Calculated properties

At the GGA-PBEsol level, tetragonal Cs2LiBiCl6 [P4/mmm] shows a lowest ω_opt(Γ) (< 0 if imaginary) of -56.72 cm⁻¹.
According to GGA-PBE, tetragonal TaRhCo2 [P4/mmm] (under biaxial strain of +1.5% in the (100) plane, other dimensions fixed) has a lowest ω_opt(Γ) (< 0 if imaginary) of 119.5 cm⁻¹.
According to PET-OMAD-S (machine-learned potential), Ge3Si3N8 [R-3m] has a lowest ω_opt(Γ) (< 0 if imaginary) of 220.7 cm⁻¹.
According to PET-OMat-S (machine-learned potential), a sheet of SnS (+3% biaxial strain in its plane) has a lowest ω_opt(Γ) (< 0 if imaginary) of 54.18 cm⁻¹.
According to PET-MAD-S 1.6 (machine-learned potential), In4NP2As [R3m] has a lowest ω_opt(Γ) (< 0 if imaginary) of 37.47 cm⁻¹.
According to SevenNet-0 (machine-learned potential), tetragonal LaYIn2O6 [P4/mmm] has a lowest ω_opt(Γ) (< 0 if imaginary) of -237.3 cm⁻¹.
At the WC level, rhombohedral GaBN2 [R3m] shows a lowest ω_opt(Γ) (< 0 if imaginary) of 252.2 cm⁻¹.
According to DFT-LDA, tetragonal ordered Al0.5Ga0.5P [P-4m2] has a lowest ω_opt(Γ) (< 0 if imaginary) of 117.5 cm⁻¹.